Within r2SCAN, an Ir-for-In substitution (Ir(In)) in cubic InAl₃P₄ (P-43m) (an ordered alloy) is found to have a closest iridium–phosphorus distance, charge state +2 of 2.29 Å, an off-center displacement of Ir (charge state +2) of 0.02 Å, a closest iridium–phosphorus distance, charge state +1 of 2.31 Å and an off-center displacement of Ir (charge state +1) of 0.07 Å.